Task: estimate the r2SCAN+SOC result for CoTi3Hf3SeS (#174) (under biaxial strain of -1.6% in the (0001) plane).
Answer: cell volume per atom 16.0 Å3/atom